{"formula": "wurtzite gallium nitride", "case": "+3% (11-20) biaxial strain", "xc": "MACE-MPA-0+D3(BJ) (machine-learned potential)", "energy difference ΔE with respect to the unstrained lattice [meV/atom]": 22.42, "average in-plane normal stress (+ tensile, − compressive) [GPa]": 10.27}
{"formula": "In6Se5S", "case": "ultrathin sheet, uniaxially strained by -2% along a shortest lattice vector", "xc": "CHGNet 0.3.0 (machine-learned potential)", "energy difference ΔE with respect to the unstrained lattice [meV/atom]": 0.745, "σ2D (uniaxial, tensile positive) [N/m]": -0.366}